DFT results

Crystal	Symmetry	Theory	Result
TiCu₆O₈	No. 97	r2SCAN+U	mean free path at which the normalized cumulative κph reaches 0.5 at 300 K in r²SCAN+U BTE calculations 39.6 nm; r2SCAN+U BTE 4ph share of heat-carrying phonon scattering at T = 300 K 5.1 %
WV₄Ti	No. 216	r²SCAN	calculated bandgap 0.0 eV